Computed values

HSE06 run on ferroelectric orthorhombic hafnium oxide, Ti_Hf–V_O complex finished: total magnetization for charge state q = +2 = 0 μ_B, total magnetization for charge state q = +1 = 1 μ_B, total magnetization for charge state q = -1 = 1 μ_B, total magnetization for charge state q = -2 = 2 μ_B, total magnetization for charge state q = -4 = 2 μ_B
HSE06 run on diamond cubic Si (space group Fd-3m), vacancy of Si next to interstitial Li (remark: the atom fills the vacancy; another spin is within 0.1 eV) finished: total magnetization for charge state q = 0 = 3 μ_B, total magnetization for charge state q = -1 = 2 μ_B
HSE06 run on wurtzite GaN (space group P63mc), Ge on Ga's site next to interstitial F finished: total magnetization for charge state q = +2 = 0 μ_B, total magnetization for charge state q = 0 = 0 μ_B
HSE06 run on m-zirconia, Mg_Zr–Y_Zr complex finished: total magnetization for charge state q = 0 = 1 μ_B, total magnetization for charge state q = -1 = 0 μ_B, total magnetization for charge state q = -3 = 0 μ_B
HSE06 run on 4H-SiC (space group P63mc), interstitial F next to interstitial F finished: total magnetization for charge state q = 0 = 0 μ_B, total magnetization for charge state q = -2 = 0 μ_B
HSE06 run on alpha-alumina, La_Al–Mg_Al complex (remark: another spin is within 0.1 eV) finished: total magnetization for charge state q = +2 = 1 μ_B
HSE06 run on beta-Ga2O3 (space group C2/m), C on O's site next to Mg on Ga's site finished: total magnetization for charge state q = +2 = 1 μ_B, total magnetization for charge state q = 0 = 1 μ_B, total magnetization for charge state q = -1 = 0 μ_B, total magnetization for charge state q = -2 = 1 μ_B
HSE06 run on zinc-blende GaAs (space group F-43m), Si on Ga's site next to a vacancy of Ga finished: total magnetization for charge state q = -1 = 1 μ_B, total magnetization for charge state q = -2 = 0 μ_B
HSE06 run on wurtzite AlN (space group P63mc), B on Al's site next to a vacancy of Al (remark: B_Al–v_Al can rearrange into a lower defect; another spin is within 0.1 eV) finished: total magnetization for charge state q = +1 = 0 μ_B, total magnetization for charge state q = 0 = 3 μ_B
HSE06 run on ordered Hf0.5Zr0.5O2 (space group Pc, no. 7), Ga_Hf–Y_Hf complex, ordered alloy phase (remark: the host may rearrange around Ga_Hf–Y_Hf(+2)) finished: total magnetization for charge state q = +2 = 2 μ_B
HSE06 run on alpha-quartz silica, F_O–Sn_Si complex (remark: the host may rearrange around F_O–Sn_Si(-1)) finished: total magnetization for charge state q = -1 = 0 μ_B
HSE06 run on diamond-cubic Ge (space group Fd-3m), B on Ge's site next to Bi on Ge's site finished: total magnetization for charge state q = 0 = 0 μ_B